Computed values

LiAuCl2 in P42/mcm by r²SCAN → net magnetic moment 0.00 μB/atom
NaNdVO4 in #113 by r2SCAN+U → formation energy -2.90 eV/atom
EuGdLuO4 in #36 by r²SCAN → formation energy -3.54 eV/atom
MoOsB in #62 by GGA-PBE → formation energy -0.09 eV/atom
CsCrF4 in P4/mmm by r2SCAN+U → largest atomic moment 2.37 μB, magnetisation 0.00 T, lead of parallel spins over the best other order -29 meV per magnetic atom
TiNb in #65 by GGA-PBE → bulk modulus 138 GPa
ScNbIn2 in #123 by r²SCAN → formation energy -0.24 eV/atom
TaIrSn in #216 by r²SCAN → formation energy -0.62 eV/atom
S2O3F4 in P-1 by r2SCAN+D4 → density 2.50 g/cm³
NaCuF4 in #147 by r²SCAN → formation energy -2.11 eV/atom
TaO2Cl2 in #15 by r2SCAN+rVV10 → density 5.13 g/cm³, energy above competing phases 20 meV/atom, cohesive energy 5.51 eV/atom
Mn2ScWO6 in #1 by r2SCAN+U → volume 11.7 Å³/atom
CoPtI6 in C2 by r2SCAN+U+rVV10 → volume 34.1 Å³/atom
monoclinic NaSbS2 in C2/c by a fit to the RPA's screening (on r2SCAN's bands) → inverse range of the screening 1.18 Å⁻¹
LiI in #194 by r2SCAN+rVV10 → formation energy -1.24 eV/atom; vs observed: LiI (cubic, Fm-3m): formation enthalpy -271 kJ/mol
UMo7 in #229 by GGA-PBE → formation energy 0.09 eV/atom